Within harmonic transition-state theory on RPBE//rev-vdW-DF2, the reaction HCHO* → CH2* + O* on Ru(0001) precovered with 2.9 CH2CHCH2 per nm² (1.02 nm² cell) (remark: any barrier to entering the layer is left out) is found to have a log10 of the reaction probability per collision from the gas (300 °C, if the layer doesn't block it) of -6.9.
the reaction Ir(EtCp)(chd)* → Ir(chd)* + (EtCp)* on Ir(111) precovered with 5.6 NH per nm² (1.61 nm² cell, chd: 1,3-cyclohexadiene) was studied in harmonic transition-state theory on RPBE//rev-vdW-DF2 (remark: counts from the reactant's rearranged layer; the top may be too high, as its layer is in a higher form than the reactant's; the search may have missed a lower arrangement of the layer; the path may rise further; only an estimate, as no saddle converged; may be too fast, as any rise to the separated fragments isn't counted), where its log10 of the reaction probability per collision from the gas (300 °C, if the layer doesn't block it) equals -27.0.